Calculated properties

## BaTeS₃ (space group No. 62), (011) facet, terminated by S over Ba, from the bulk band edges
r2SCAN+rVV10 results
valence band maximum below the vacuum level: 4.97 eV

## K₃BAs₂ (space group No. 15), point defect O_As
HSE06 results
trap level E_t − E_v (+/0): 1.90 eV
trap depth E_c − E_t (+/0): 0.20 eV
trap level E_t − E_v (0/−): 2.06 eV
trap depth E_c − E_t (0/−): 0.05 eV

## argutite (germanium dioxide), nearest-neighbor V_O–Si_Ge pair
HSE06 results
association energy (> 0 is attractive) for Fermi level at the valence band maximum: 0.25 eV
association energy (> 0 is attractive) for Fermi level in the middle of the gap: 0.25 eV
association energy (> 0 is attractive) for Fermi level at the conduction band minimum: 0.12 eV
association energy (> 0 is attractive) for neutral defects: 0.12 eV

## Ba₂SiTe₂S₂ (space group No. 11), (101̄) facet, terminated by Ba over Te
r2SCAN+rVV10 results
specific surface energy: 0.33 J/m^2